Computed values

At the r²SCAN+rVV10 level, the reaction Ru(dmbd)(CO)3 → C9H9O3Ru* + H* (by C-H scission; Ru(dmbd)(CO)3 = tricarbonyl(2,3-dimethylbutadiene)ruthenium) at a full inhibitor layer of acetylacetone (enol) (bound by Hacac → C5H7O2* + ½ H2; 2.5 per nm²), less one molecule per cell, on bare Ru(0001) (1.57 nm² cell) (remark: not checked against measurements; the inhibitors move aside, over an unknown barrier) shows a transition-state energy (relative to the separated reactants) of -0.62 eV, an activation barrier (from the adsorbed state) of 0.41 eV, a shift of the transition-state energy by the inhibitor (inhibited less uninhibited surface, each at its best site) of 3.23 eV and a reaction energy (from the separated reactants to the adsorbed products) of -1.39 eV.
At the LAK on r²SCAN geometries level, a Zn atom (bonded to 4 O; 3.09 Å from the defect) at an O vacancy holding one H (charge -1; as H on metal; the missing O was bonded to 1 In and 3 Zn; nearest metals Zn at 1.6 Å, Zn at 1.8 Å, In at 2.0 Å, Zn at 2.2 Å and Zn at 3.1 Å) in amorphous In-Ga-Zn oxide (In:Ga:Zn = 5:1:6) (remark: such values missed their lab check; a learned potential made the glass; it may ionize in a larger cell; metals trap two of the electrons, and in HSE06 such forms are almost never as stable as charge +1) shows a quadrupole coupling C_Q of ⁶⁷Zn of -17.0 MHz.